Computed values

Crystal, Space group, Case, Functional, Remark, Result
CaFeOS, Cmc21, 4 GPa, DFT (PBE), -, longest S bond length in the first coordination shell 2.296 Å; volumetric strain -5.231 %
cobalt sulphate, Cmcm, (100) plane strained biaxially by -2.4%, DFT (r2SCAN), -, longest S bond length in the first coordination shell 1.494 Å; (100) out-of-plane strain 1.556 %
Sb4S3Se3, Pmc21, uniaxial strain ∥ [001]: +2.4%, PBE+D3(BJ), -, longest S bond length in the first coordination shell 2.679 Å; avg. transverse strain ε_T -0.415 %
W3ReS8, Pmm2, -2.4% uniaxial strain along [001], PBE+D3(BJ), -, longest S bond length in the first coordination shell 2.415 Å; avg. transverse strain ε_T 0.422 %
WSSe, Cm, (100) plane strained biaxially by +1.6%, PBE+D3(BJ), -, longest S bond length in the first coordination shell 2.431 Å; (100) out-of-plane strain -0.567 %
Li12Mn4SO11, Amm2, (010) plane strained biaxially by +2%, DFT (PBEsol), not the ground state, longest S bond length in the first coordination shell 2.228 Å; (010) out-of-plane strain -0.888 %
MgZn3S4, Pm, uniaxial strain ∥ [010]: -1.2%, DFT (PBEsol), -, longest S bond length in the first coordination shell 2.439 Å; avg. transverse strain ε_T 0.365 %
Pd4S5F3, Imm2, -, DFT (PBE), -, longest S bond length in the first coordination shell 2.503 Å